At the r²SCAN level, Ti2SnP [P63/mmc] shows an electronic density of states near the Fermi level (within about 0.2 eV) of 0.809 states/eV per atom.